{"compound": "amorphous Al2O3 film with TaN(001) top and bottom electrodes and 4.8 × 10¹⁴ cm⁻² of extra oxygen", "system": "N atom (bonded to 4 Ta at 2.06 to 2.38 Å and 1 La at 2.48 Å; bonded to the added La; in the electrode's outer plane) at La on Ta's site (0.8 Å outside the electrode's outer plane) in a stack", "method": "r2SCAN ΔSCF", "remark": "atoms' shifts narrowly missed their lab check; one small model of the interface; the stack has a lower, rebuilt form; includes a wider rearrangement of the stack; atoms move off their sites", "core-level N 1s binding-energy shift (relative to the same atom without the defect) [eV]": -0.60}
{"compound": "amorphous Si2N2O with 1.7 NH2, 3.4 OH and 3.4 NH per nm²", "system": "reaction NH2* + N2H4 → NHNH2* + NH3 (surface group's replacement), 1.18 nm² cell", "method": "HSE06-D3(BJ)//r2SCAN+rVV10", "remark": "not checked against measurements; its edge-sharing tetrahedra may be unusually reactive; one patch of a glass that a learned potential made", "activation barrier (from the adsorbed state) [eV]": 1.54, "transition-state energy (relative to the separated reactants) [eV]": 0.58, "reverse barrier (from the adsorbed products) [eV]": 1.16}